DFT results

| formula | space group | case | method | remark | result |
|---|---|---|---|---|---|
| amorphous InGaO_x (In/Ga = 3/1) | - | O atom (bonded to 4 In; to 3 In and 1 Ga without the defect; 3.54 Å from the defect) at interstitial H (charge -1; as a hydroxyl; nearest metals Ga at 2.3 Å, In at 2.4 Å, Ga at 2.6 Å, In at 2.6 Å and In at 3.4 Å) | r²SCAN | such values missed their lab check; a learned potential made the glass; it may ionize in a larger cell; metals trap two of the electrons, and in HSE06 such forms are almost never as stable as charge +1 | ¹⁷O QCC (C_Q) -2.76 MHz; electric field gradient asymmetry parameter 0.54 |
| CaF2(111) | - | ligand transfer F* + Hacac → acac* + HF, which hands acac to a top Ca atom (originally bonded to 7 F), 1.52 nm² cell | rev-vdW-DF2//r2SCAN+rVV10 | not checked against measurements | pre-reaction adsorption energy, negative for a bound state -0.70 eV; energy of reaction between the separated reactants and the separated products 0.65 eV; ΔE from separated reactants to adsorbed products, prior to desorption -0.06 eV; reaction energy of the product desorption step 0.71 eV |
| ferroelectric orthorhombic hafnium oxide | - | Mg replacing Hf paired with Si replacing Hf, defect charge -3, C1 point symmetry | RPBE at r2SCAN's lattice | - | interatomic distance d_Si–O from the defect Si, averaged over 3 adjacent O atoms 1.703 angstrom |
| Au at the coincidence interface of Cu(111) with Ta-terminated trigonal Ta2N(0001) | - | one solute atom per 0.72 nm², matched at 13:9 surface cells, rotated by 13.9°, Ta2N strained by -1.2% and -1.2% | r²SCAN | not checked against measurements; an idealized interface, with no sites tried inside the Ta2N; the conductor would break within itself first | surface segregation energy, substitutional solute in bulk Cu to the Ta2N fracture surface, negative if bound -0.84 eV |
| unmodified tantalum (110) | - | ordered monolayer of the alcohol C18H38O (R-OH → RO* + ½ H2, R = octadecyl) | optB88-vdW on rev-vdW-DF2 geometries | this kind of calculation missed its lab check | grafting density giving the lowest per-molecule energy (of 3.72, 4.35 and 5.21) 3.72 molecules/nm² |
| monoclinic zirconia | P2_1/c | Y replacing Zr paired with Y replacing Zr, charge -1, spin 1/2, about C1 symmetry, nucleus: O with 1 Zr at 2.12 Å and 2 Y at 2.27 to 2.34 Å, with the most spin | PBEsol on HSE06 geometries | this charge is never the stable one | isotropic ¹⁷O HFCC -17.7 MHz; ¹⁷O anisotropic hfi parameter (A∥ − a)/2 -77.9 MHz; e²qQ/h for ¹⁷O -9.33 MHz; Voronoi spin population of the atom 0.542 electrons |
| wurtzite AlN alloyed with Li and Hf at 12.5% and 25% of the cation sites, respectively | - | fully relaxed, one Al30Hf12Li6N48 SQS, uniform switching through the layered hexagonal (P6_3/mmc) structure | r2SCAN+rVV10 | this method missed its lab check; real films switch at far lower fields | homogeneous-switching coercive field from the path's steepest slope, forward 5.5 MV/cm; theoretical intrinsic coercivity from the steepest slope of the polarization-reversal path, backward 7.1 MV/cm |
| initially bare 4H-SiC(11-20), after adsorbing 7.5 S per nm² | - | 1.07 nm² cell | RPBE//r2SCAN+rVV10 | r2SCAN+rVV10 missed its lab check on level shifts | surface-modification-induced change in vacuum level relative to the electrostatic potential at the slab center 0.25 eV |
| α-cristobalite SiO2(101) with 4.9 F per nm² | - | surface Si atom (bonded to 3 O and F, and to O of the adsorbate; 1.3 Å below the adsorbate-free surface's top heavy atom) beside intact adsorbed AlMe2(OiPr), coverage 0.61 per nm² | HSE06 ΔSCF on r2SCAN+rVV10 geometries | its lab check passed, but had no case like this | BE(Si 2p3/2) relative to E_vac of the surface prior to adsorption (single-line experimental calibration) 109.99 eV; Si 2p3/2 relative binding energy (substrate line set to zero) 0.15 eV |
| vacancy-compensated Er-doped ZrO2 in the antipolar Pbca structure, 6.25% Er on cation sites, 1.56% V_O on O sites | - | lattice-matched to the polar phase's (001) plane under -2% biaxial strain, own minimum-energy orientation, cation disorder from a single Zr30Er2O63 SQS | LDA | not checked against measurements | short lattice constant of the pseudocubic cell 4.930 angstrom; intermediate-length cell edge in the pseudocubic setting 5.115 angstrom; pseudocubic long-axis length 5.231 angstrom |
| initially clean TiN(100) after adsorption of 16.8 S atoms per nm² | - | cell area 0.71 nm² | rev-vdW-DF2//r2SCAN+rVV10 | a rebuilt layer, which a real surface needn't reach; the slab may be too thin | surface work function 4.99 eV; ΔWF vs. unmodified surface 1.81 eV |
| the reaction Cu(hfac)2* → Cu(hfac)* + hfac* on Al-terminated θ-CuAl2(001) precovered with 10.9 H per nm² | - | 1.83 nm² cell, hfac: hexafluoroacetylacetonate | harmonic transition-state theory on optB88-vdW//rev-vdW-DF2 | the same calculation in rev-vdW-DF2 missed its lab check on clean surfaces' barriers; the surface itself rearranges; the layer rearranges into a higher form than its reference, and a lower one may exist; it may split as it lands; the saddle has no imaginary mode on a rigid slab; may be too fast, as any rise to the separated fragments isn't counted | log10(k1/s⁻¹), forward step, T = 200 °C 11.9; log10(k1/s⁻¹), forward step, T = 300 °C 12.0; log10(k1/s⁻¹), forward step, T = 400 °C 12.1 |
| zinc-blende gallium arsenide | F-43m | Mg replacing Ga paired with Si replacing Ga, charge state 0, Cs symmetry | HSE06 at r2SCAN's lattice | - | average distance between the defect Si and its 4 neighbouring As atoms in a supercell of 64 lattice sites sampled at a single k-point 2.383 angstrom; average distance between the defect Mg and its 4 neighbouring As atoms in a supercell of 64 lattice sites sampled at a single k-point 2.535 angstrom |
| bare Si0.5Ge0.5(100) in the p(2×2) buckled-dimer reconstruction | - | F atom (in F5W; bonded to W; F-W 1.85 Å; one of 3 alike) of reacted WF6 (split into F5W (on Ge and Si) and F (on Si)), surface coverage 0.82 nm⁻² | r2SCAN ΔSCF on r2SCAN+rVV10 geometries | not checked against measurements; one random arrangement of the alloy; other products may be lower | initial-state term of ΔEB(F 1s) relative to F attached to W in WF6 gas -0.69 eV |
| w-aluminum nitride | - | B replacing Al paired with Sc replacing Al, global-minimum configuration found for each charge state | DD-r2SCAN | not checked against measurements | lowest principal value of the elastic dipole tensor for q = +1, EF = E_VBM (positive = expansive) -3.1 eV; middle principal elastic dipole moment at charge +1, Fermi level at VBM (sign convention: positive expands the crystal) 4.3 eV; largest principal elastic dipole component, q = +1, Fermi level referenced to and set at the VBM (positive sign for lattice dilation) 10.0 eV |
| missing O atom with F added, near the boundary of amorphous HfO2 on amorphous SiO2 (model 2) | - | within non-crystalline HfO2, 0.3 Å from interface no. 1 | HSE | one site in one model | net spin magnetic moment in charge state +1 0.00 μB; closest-neighbor bond length of the F atom, to Si, charge state +1 1.638 angstrom; atomic charge of F in the intrinsic atomic orbital basis, charge state +1 -0.51 e |